Computed values

DFT-HSE06 gives ordered Ta2.5Nb0.5C2 [#83] (at 6 GPa) a lowest optical phonon at the zone centre (negative if imaginary) of 85.91 cm⁻¹.

DFT-PBEsol gives WPt3 [Pm-3m] (on the lattice of WNi3) a lowest optical phonon at the zone centre (negative if imaginary) of 202.0 cm⁻¹.

SevenNet-0 (machine-learned potential) gives HfSc3Co2 [#42] a lowest optical phonon at the zone centre (negative if imaginary) of 65.62 cm⁻¹.

In the lab, unstrained SiC (α) shows an electronic permittivity of 6.7 (from n squared). In the lab, unstrained SiC (β) shows a refractive index of 2.63 (red light). DFT-PBEsol gives 33R-SiC [#160] (+1% biaxial strain in the (11-20) plane, other dimensions held) a lowest optical phonon at the zone centre (negative if imaginary) of 81.10 cm⁻¹, a mean electronic relative permittivity of 7.240 and a long-wavelength refractive index (mean over directions) of 2.691.

DFT-HSE06 predicts that Cu2ZnHfS4 [#121] has a lowest optical phonon at the zone centre (negative if imaginary) of 67.42 cm⁻¹.

PET-OMat-S (machine-learned potential) gives GaAl3P3Sb [Cm] (-2% uniaxial strain along [010]) a lowest optical phonon at the zone centre (negative if imaginary) of 58.85 cm⁻¹.

BEEF-vdW gives TaRu2Al [#225] (on the lattice of TaCo2Al) a lowest optical phonon at the zone centre (negative if imaginary) of 216.8 cm⁻¹.

PET-MAD-S 1.6+D3(BJ) (machine-learned potential) predicts that Hg7S2Se3Te2 [#160] has a lowest optical phonon at the zone centre (negative if imaginary) of 12.60 cm⁻¹.

DFT-r2SCAN gives δ1-MoN a lowest optical phonon at the zone centre (negative if imaginary) of 497.4 cm⁻¹.

MACE-MPA-0 (machine-learned potential) gives NbNiSn [#216] (at 3 GPa) a lowest optical phonon at the zone centre (negative if imaginary) of 203.3 cm⁻¹.

vdW-DF3-opt1 predicts that CsCdP [#194] has a lowest optical phonon at the zone centre (negative if imaginary) of 43.79 cm⁻¹.

spline MEAM (force field) gives Si [Ia-3] (+1.5% biaxial strain in the (110) plane) a lowest optical phonon at the zone centre (negative if imaginary) of 127.8 cm⁻¹.

DFT-HSE06 predicts that CoInSi [P21/m] has a lowest optical phonon at the zone centre (negative if imaginary) of 106.7 cm⁻¹.

DFT-PBEsol predicts that Sc4BiSb3Te4 [#107] (on the lattice of Sc4BiSb3Se4) has a lowest optical phonon at the zone centre (negative if imaginary) of 52.98 cm⁻¹.

DFT-PBEsol gives Ca2Au2PSb [P3m1] a lowest optical phonon at the zone centre (negative if imaginary) of 54.53 cm⁻¹.

DFT-r2SCAN gives TaRhCo [#194] (-1.5% biaxial strain in the (0001) plane) a lowest optical phonon at the zone centre (negative if imaginary) of 75.68 cm⁻¹.

PET-OMAD-S+D3(BJ) (machine-learned potential) predicts that rhombohedral As2Te3 (-0.8% biaxial strain in the (0001) plane) has a lowest optical phonon at the zone centre (negative if imaginary) of 69.20 cm⁻¹.

Stillinger-Weber (force field) gives Hg2Zn3S2Te3 [#44] (+2% uniaxial strain along [100], other dimensions held) a lowest optical phonon at the zone centre (negative if imaginary) of 38.86 cm⁻¹.

optB88-vdW gives OsPdAs [#216] a lowest optical phonon at the zone centre (negative if imaginary) of 178.1 cm⁻¹.

DFT-PBEsol predicts that Pb3Zn2Te5 [#119] (on the lattice of Hg3Zn2Te5) has a lowest optical phonon at the zone centre (negative if imaginary) of -55.52 cm⁻¹.

DFT-r2SCAN predicts that CoIr3Sb4Te4 [#146] (+1.2% biaxial strain in the (0001) plane) has a lowest optical phonon at the zone centre (negative if imaginary) of 91.69 cm⁻¹.

DFT-PBEsol gives Zr2TiNbN4 [I4/mmm] a lowest optical phonon at the zone centre (negative if imaginary) of 168.4 cm⁻¹.

MACE-MPA-0 (machine-learned potential) predicts that Ag2Au [#139] (+3% biaxial strain in the (001) plane) has a lowest optical phonon at the zone centre (negative if imaginary) of 78.72 cm⁻¹.

SevenNet-0 (machine-learned potential) gives Mg3HgS2Se2 [#160] (on the lattice of Cd3HgS2Se2) a lowest optical phonon at the zone centre (negative if imaginary) of 32.83 cm⁻¹.